Simulation summary

4H-SiC, defect pair of Si-site Al and a C vacancy defect (AlSi–VC), hexagonal (h) C site and quasicubic (k) Si site, spin moment 0 μB (q = +1) and 1 μB (q = 0), metastable at q = +1 | DFT-HSE06 (remark: from an extrapolated curve; such barriers missed their lab check, and real ones can be far lower) | classical thermal barrier for electron capture from the 1D configuration-coordinate model, starting charge state +1: 0.59 eV
α-quartz SiO2 (space group P3221), Al on Si's site next to Sn on Si's site, net spin 1 μB at charge 0 and 0 μB at charge -1 | DFT-HSE06 (remark: the pair isn't bound at some charges; from an extrapolated curve; such barriers missed their lab check, and real ones can be far lower) | classical hole capture barrier at charge -1 from the configuration coordinate diagram: 0.15 eV
cubic In2O3, In-site Ag (AgIn), 6-fold O-coordinated In site, mean distance 2.18 Å, total magnetic moment 0 μB for q = +2 and 1 μB for q = +1 | DD-r²SCAN (remark: a lower electronic state was found; from an extrapolated curve; such barriers missed their lab check, and real ones can be far lower) | classical thermal barrier for electron capture from the 1D configuration-coordinate model, starting charge state +2: 1.02 eV
ferroelectric orthorhombic HfO2, O-site N (NO), on O bonded to 4 Hf at 2.18 Å on average, magnetization 0 μB per cell at charge +5 and 1 μB per cell at charge +4, not the lowest-energy form at charge +5 | DD-r²SCAN (remark: it has rearranged away from the named sites; a lower electronic state was found; one charge is never the lowest (negative U); an unsure charge correction; a lower structure may be missing; such barriers missed their lab check, and real ones can be far lower) | classical hole capture barrier at charge +4 from the configuration coordinate diagram: 0.16 eV | Marcus activation energy for hole capture by the defect in charge state +4: 0.16 eV
ordered Hf0.5Zr0.5O2 (space group Pc, monoclinic), defect pair of Hf-site Ga and an O vacancy defect (GaHf–VO), O site, CN = 2 Hf + 1 Zr, ⟨d⟩ = 2.11 Å, M = 1 μB (q = 0) and 0 μB (q = -1) | HISS (remark: one charge is never the lowest (negative U); one vibration describes it poorly; the host also self-traps holes; such barriers missed their lab check, and real ones can be far lower) | classical hole capture barrier at charge -1 from the configuration coordinate diagram: 1.41 eV | Marcus activation energy for hole capture by the defect in charge state -1: 0.69 eV
wurtzite AlN (space group P63mc), Ga on Al's site next to a vacancy of N, net spin 0 μB at charge +1 and 1 μB at charge 0 | HISS (remark: from an extrapolated curve; such barriers missed their lab check, and real ones can be far lower) | classical thermal barrier for electron capture from the 1D configuration-coordinate model, starting charge state +1: 0.32 eV
monoclinic ZrO2 (space group P21/c), Se on O's site, on the O site with 3 Zr neighbours at a mean 2.09 Å, net spin 1 μB at charge +1 and 0 μB at charge 0 | DFT-HSE06 (remark: it has rearranged away from the named sites; one charge is never the lowest (negative U); the host also self-traps holes; from an extrapolated curve; such barriers missed their lab check, and real ones can be far lower) | classical hole capture barrier at charge 0 from the configuration coordinate diagram: 0.42 eV